DFT results

* SmAg2Ge2 (I4/mmm, No. 139), (103) surface plane: RPBE DFT (RPBE) adsorption energy for H* 0.05 eV
* MgNbN2 (I4_1/amd, No. 141), (001) surface plane: RPBE DFT (RPBE) adsorption energy for H* 0.12 eV
* HoNi2P2 (I4/mmm, No. 139), (103) surface plane: RPBE DFT (RPBE) adsorption energy for H* 0.31 eV
* TaPt5Si (P4/mmm, No. 123), (112) surface plane: RPBE DFT (RPBE) adsorption energy for H* -0.32 eV, CO adsorption energy (RPBE) -1.14 eV, E_ads(H) − E_ads(CO) (RPBE) 0.82 eV
* SrFe2P2 (I4/mmm, No. 139), (001) surface plane: RPBE DFT (RPBE) adsorption energy for H* 0.24 eV, DFT (RPBE) adsorption energy for N* 0.20 eV, RPBE adsorption energy of H relative to that of N 0.04 eV
* NiGe2 (Cmce), (110) surface: RPBE DFT (RPBE) adsorption energy for H* 0.17 eV, CO adsorption energy (RPBE) -1.03 eV, E_ads(H) − E_ads(CO) (RPBE) 1.20 eV
* V4RuRh2Pt (Pm), (001) surface: RPBE DFT (RPBE) adsorption energy for H* -0.69 eV, DFT (RPBE) adsorption energy for N* -1.56 eV, RPBE adsorption energy of H relative to that of N 0.87 eV
* Pd5InP (P4/mmm), (001) surface: RPBE DFT (RPBE) adsorption energy for H* -0.21 eV, DFT (RPBE) adsorption energy for S* -0.53 eV, RPBE adsorption energy of H relative to that of S 0.33 eV
* Rh3Cd2Ge (Cmmm, No. 65), (100) surface plane: RPBE DFT (RPBE) adsorption energy for H* -0.27 eV, CH3 adsorption energy (RPBE) 1.26 eV, E_ads(H) − E_ads(CH3) (RPBE) -1.53 eV
* LaCoSi2 (Cmcm, No. 63), (131) surface plane: RPBE DFT (RPBE) adsorption energy for H* -0.23 eV, DFT (RPBE) adsorption energy for N* -0.78 eV, RPBE adsorption energy of H relative to that of N 0.55 eV
* ScCu3ZnIn (R3m, No. 160), (10-11) surface plane: RPBE DFT (RPBE) adsorption energy for H* -0.31 eV, CH3 adsorption energy (RPBE) 1.19 eV, E_ads(H) − E_ads(CH3) (RPBE) -1.50 eV
* ThTe2 (thorium ditelluride) (P-3m1, No. 164), (0001) surface plane: RPBE DFT (RPBE) adsorption energy for H* 1.34 eV, CO adsorption energy (RPBE) -0.01 eV, E_ads(H) − E_ads(CO) (RPBE) 1.35 eV
* ThRhGeSi2 (I4mm, No. 107), (100) surface plane: RPBE DFT (RPBE) adsorption energy for H* 0.15 eV, CH3 adsorption energy (RPBE) 0.79 eV, E_ads(H) − E_ads(CH3) (RPBE) -0.64 eV
* TiSnSb (Pnma, No. 62), (101) surface plane: RPBE DFT (RPBE) adsorption energy for H* -0.25 eV
* ThCuAs2 (P4/nmm, No. 129), (102) surface plane: RPBE DFT (RPBE) adsorption energy for H* -0.91 eV, DFT (RPBE) adsorption energy for N* -1.78 eV, RPBE adsorption energy of H relative to that of N 0.87 eV
* Cu3CdZnIn (R3m, No. 160), (10-11) surface plane: RPBE DFT (RPBE) adsorption energy for H* -0.18 eV, CH3 adsorption energy (RPBE) 1.07 eV, E_ads(H) − E_ads(CH3) (RPBE) -1.25 eV
* Mg2Cu2GaAl (Cmcm, No. 63), (010) surface plane: RPBE DFT (RPBE) adsorption energy for H* 0.00 eV, CH3 adsorption energy (RPBE) 1.13 eV, E_ads(H) − E_ads(CH3) (RPBE) -1.12 eV
* Mg2Rh2PdSn4 (P3m1), (0001) surface: RPBE DFT (RPBE) adsorption energy for H* 0.12 eV, CO adsorption energy (RPBE) -0.73 eV, E_ads(H) − E_ads(CO) (RPBE) 0.85 eV
* Pr3Pt2P (Cmmm, No. 65), (010) surface plane: RPBE DFT (RPBE) adsorption energy for H* -0.34 eV, CH3 adsorption energy (RPBE) 0.77 eV, E_ads(H) − E_ads(CH3) (RPBE) -1.11 eV
* ZrAs (zirconium monoarsenide) (Fm-3m, No. 225), (100) surface plane: RPBE DFT (RPBE) adsorption energy for H* 0.37 eV
* MgRhSb (F-43m), (111) surface: RPBE DFT (RPBE) adsorption energy for H* -0.41 eV, CO adsorption energy (RPBE) -1.69 eV, E_ads(H) − E_ads(CO) (RPBE) 1.28 eV
* ZrTiSb (I4/mmm, No. 139), (001) surface plane: RPBE DFT (RPBE) adsorption energy for H* -0.16 eV
* Pt5TlP (P4/mmm, No. 123), (001) surface plane: RPBE DFT (RPBE) adsorption energy for H* -0.38 eV
* Sm3Co2Ge4 (C2/m, No. 12), (001) surface plane: RPBE DFT (RPBE) adsorption energy for H* -0.79 eV, CH3 adsorption energy (RPBE) 0.29 eV, E_ads(H) − E_ads(CH3) (RPBE) -1.07 eV